First-principles data

Within HSE06 on r2SCAN geometries, a Ga atom (bonded to 4 O; 3.15 Å from the defect) at an O vacancy holding one H (charge -1; as H on metal; the missing O was bonded to 3 In; nearest metals In at 2.0 Å, In at 2.2 Å, In at 2.3 Å, Ga at 3.2 Å and Zn at 3.6 Å) in amorphous InGaZnO<sub>4</sub> with a low mass density of 4.75 g cm⁻³ (remark: such values missed their lab check; a learned potential made the glass; it may ionize in a larger cell; metals trap two of the electrons, and in HSE06 such forms are almost never as stable as charge +1) is found to have a quadrupole coupling C_Q of ⁷¹Ga of -15.5 MHz.